First-principles data

clean (-111)-oriented monoclinic ZrO2 surface, surface Zr atom (bonded to 6 O, and to Cl of the adsorbate; 1.3 Å below the adsorbate-free surface's top heavy atom) beside reacted HCl (split into Cl (on Zr) and H (on O)), coverage 0.75 per nm² by r²SCAN ΔSCF on r²SCAN+rVV10 geometries (remark: its lab check passed, but had no case like this; other products may be lower; less sure for a transition metal in a compound) → Zr 3d5/2 core-level shift with respect to the substrate line 0.07 eV, initial-state contribution to the Zr 3d5/2 core-level shift relative to the substrate peak 0.04 eV, relaxation contribution to the Zr 3d5/2 chemical shift with respect to the substrate peak 0.03 eV